Formula & Space group & Case & Method & Electron affinity [eV] \\
\hline
Pb2SnSeTe2 & P-3m1 & (10-10) surface, 15.7 Å film & r²SCAN+rVV10 & 3.85 \\
WMoSe4 & - & sheet & HSE06@PBE & 3.28 \\
Al3P2As & Imm2, no. 44 & (010) facet, 5.9 Å slab & PBEsol & 5.23 \\
Ga3PAsSb & P3m1, no. 156 & (11-20) facet, 4.1 Å slab & BLYP & 3.26 \\
Sb2S3 (antimony(III) sulfide) & - & sheet & PBEsol & 4.76 \\
As2S3 & P-1 & sheet, 2 layers & HSE06@PBE & 3.30 \\
IrSbS & Pmn21, no. 31 & (110) facet, 12.1 Å slab & PBE0@PBE & 4.30 \\
2H-Si0.5Ge0.5 & - & (10-10) facet, 13.5 Å layer with hydrogen surface passivation & HSE06@PBE & 3.35 \\